Simulation summary

At the DFT (PBE) level, the (010) surface of HfZrO4 (P21/m) (3.6 Å film) shows an electron affinity of 2.48 eV.